Simulation summary

With PBEsol, we obtain for Fe substituting for Co in Heusler HfCo2Sn [Fm-3m] (1 in 16) a substitution energy of 0.23 eV.